Computed values

NbAu2 in P6/mmm, Bi substituting for Nb, 1 in 9 / HISS / density of states within about 0.4 eV of the Fermi level 0.363 states/eV per atom
Y6PAs5 in C2/m, Zr dopant on an Y site (Zr_Y) (site 1 of 2), 1 in 18 / OFR2 (remark: doubtful) / density of states within about 0.4 eV of the Fermi level 0.138 states/eV per atom
Hf4Ta3NbN4 in I4mm / DFT-HSE06 / density of states within about 0.4 eV of the Fermi level 0.338 states/eV per atom / energy of mixing from HfNbN and HfTaN in the P4/nmm structure -0.284 meV/atom
ZrV9Mo2Si4 in P1, far pair / DFT-PBEsol / density of states within about 0.4 eV of the Fermi level 1.076 states/eV per atom
ScIn in P4/mmm, neutral Sc antisite on the In site (Sc_In), 32-atom cell / WC / density of states within about 0.4 eV of the Fermi level 0.961 states/eV per atom
Ba3Pd2Ag7 in C2/m, neutral Ag interstitial, 36-atom cell / DFT-HSE06 / density of states within about 0.4 eV of the Fermi level 0.385 states/eV per atom
Sr5Ag2In in Fmmm, Ba substituting for Sr (9-fold site), 1 in 20 / r2SCAN+SOC / density of states within about 0.4 eV of the Fermi level 0.745 states/eV per atom
ZrTiSn2S8 in P2/m / DFT (LDA) / density of states within about 0.4 eV of the Fermi level 0.202 states/eV per atom
Ag5InSn in P4/mmm, neutral In vacancy, 28-atom cell / DFT (LDA) (remark: doubtful) / density of states within about 0.4 eV of the Fermi level 0.365 states/eV per atom
La7Bi3N2 in I4/mmm, Fe dopant on a Bi site (Fe_Bi) (9-fold site), 1 in 6 / DFT-r2SCAN / density of states within about 0.4 eV of the Fermi level 0.684 states/eV per atom
Co2AlSi2 in P-3m1, Tl dopant on an Al site (Tl_Al), 1 in 6 / DFT-r2SCAN / density of states within about 0.4 eV of the Fermi level 0.325 states/eV per atom
ordered Sn1.5Si3.5C in Cm / DFT-PBEsol / density of states within about 0.4 eV of the Fermi level 0.261 states/eV per atom
Pr2O2Te in I4/mmm / MS-B86bl / density of states within about 0.4 eV of the Fermi level 1.182 states/eV per atom / spin polarisation near the Fermi level 99.81 % / largest spin moment on one atom 1.886 μB
Mg4Rh3Ni in R-3m, Sn dopant on a Mg site (Sn_Mg) (next to 3 Ni and 5 Rh), 1 in 16 / DFT-r2SCAN / density of states within about 0.4 eV of the Fermi level 0.438 states/eV per atom
Ti2CSi MAX phase, Sn dopant on a Si site (Sn_Si), 1 in 8 / r2SCAN+rVV10 / density of states within about 0.4 eV of the Fermi level 0.367 states/eV per atom
ordered Mg0.875Zn0.125 in P-6m2, neutral vacant Zn site (Va_Zn), 48-atom cell / DFT-HSE06 (remark: doubtful) / density of states within about 0.4 eV of the Fermi level 0.284 states/eV per atom
Pt3Al2 in P6_3/mmc / DFT-r2SCAN / density of states within about 0.4 eV of the Fermi level 0.208 states/eV per atom
Ni3In in Pm-3m / DFT (LDA) / density of states within about 0.4 eV of the Fermi level 1.281 states/eV per atom / spin polarisation near the Fermi level -13.04 % / largest spin moment on one atom 0.135 μB
CaNi2Ga in P6_3/mmc, neutral Ni antisite on the Ga site (Ni_Ga), 32-atom cell / DFT-HSE06 / density of states within about 0.4 eV of the Fermi level 0.416 states/eV per atom
MnCoNi2 in P4/mmm, Ti substituting for Mn, 1 in 8 / DFT-PBEsol / density of states within about 0.4 eV of the Fermi level 1.307 states/eV per atom / spin polarisation near the Fermi level 14.89 % / net spin moment of the cell 32.47 μB / largest spin moment on one atom 2.672 μB
Ca4Sn2N in I4_1/amd / mBEEF / density of states within about 0.4 eV of the Fermi level 0.440 states/eV per atom
ordered YTe0.5Se0.5 in P4mm, neutral vacant Se site (Va_Se), 32-atom cell / r2SCAN+SOC / density of states within about 0.4 eV of the Fermi level 0.483 states/eV per atom
ZrSnS2Se2 in P-1, Ga dopant on a Sn site (Ga_Sn), 1 in 4 / rVV10 / density of states within about 0.4 eV of the Fermi level 0.403 states/eV per atom
IrNi3CuAl5 in P4mm, neutral Ni vacancy (next to 8 Al), 40-atom cell / DFT-HSE06 / density of states within about 0.4 eV of the Fermi level 0.237 states/eV per atom